{"formula": "GeS16W7", "sg": "P-6m2, #187", "xc": "HSE06+D3", "volume per atom [Å³/atom]": 17.2}